Calculated properties

## Nb2Ru [P-3m1], at 2 GPa
LDA results
volume: 15.8 Å³ per atom

## InSb2Te [P-1], -0.5% biaxial strain in the (010) plane
PBEsol results
longest distance from Sb to its first shell of neighbours: 3.296 Å
strain normal to the (010) plane: 0.184 %